First-principles data

compound & system & method & remark & O-Al bond length (min) [angstrom] & longest O–Al bond length [angstrom] & length of the O-Si bond to the adsorbed species [angstrom] \\
\hline
bare α-Al2O3(1-102) & surface O atom (bonded to 2 Al, and to Si of the adsorbate; 0.3 Å above the adsorbate-free surface's top heavy atom) beside reacted SiMe3Cl (split into C3H9Si (on O) and Cl (on Al)), coverage 0.82 per nm² & r²SCAN+rVV10 & other products may be lower & 1.90 & 2.00 & 1.70 \\